anatase TiO2 co-doped with 1 B substituting for Ti and 1 interstitial H per 8 formula units, energetically preferred among sampled configurations, mechanically free, P1 structure, axes a ≤ b of the anatase parent cell; LDA (remark: the same calculation in r2SCAN+rVV10 missed its lab check; the cell is polar, so this may be a frozen ferroelectric's response); relative weight of the soft mode in the phonon part of the permittivity (E ∥ a) 0.14; soft-mode dielectric strength normalised to the sum over all polar phonons (E ∥ c) 0.18